Formula	Space group	Theory	ρ [g/cm3]	⟨d_NN⟩ [angstrom]	Unit-cell parameter a [angstrom]	Lattice parameter c [angstrom]	Average of the 8 shortest interatomic distances from the P site [angstrom]
Mn2Pd4InP	R-3m	r²SCAN	9.232	2.590	4.435	21.59	2.621